Calculated properties

HSE06 gives HgTeSe2 [No. 14] a theoretical energy band gap of 1.27 eV.
HSE06 predicts that ScTeBr [No. 59] has a theoretical energy band gap of 1.19 eV.
DD-r2SCANH predicts that NdBrF2 [No. 11] (remark: 4f levels left out) has a theoretical energy band gap of 7.10 eV.
HSE06 gives Ba6Fe8S15 [No. 87] a theoretical energy band gap of 1.15 eV.
HSE06 predicts that Be8Si7CAs4P12 [No. 1] has a theoretical energy band gap of 1.65 eV.
HSE06 predicts that Y2(CN2)NBr [No. 65] has a theoretical energy band gap of 2.89 eV.
GW (G₀W₀@r2SCAN) gives CdZnSi2P4 [I-4] (start: r²SCAN) a theoretical energy band gap of 2.25 eV.
HSE06 gives Cu2ZnSiSeS3 [P1] a theoretical energy band gap of 2.68 eV.
HSE06 gives Zn2Sn2SbP3 [C2] a theoretical energy band gap of 1.05 eV.
HSE06 gives La7GaNb24O72 [No. 8] a theoretical energy band gap of 3.42 eV.
HSE06 predicts that SrTeO4 [No. 60] has a theoretical energy band gap of 4.44 eV.
HSE06 gives Ag16Hg8MnSn7Se32 [No. 8] a theoretical energy band gap of 0.00 eV.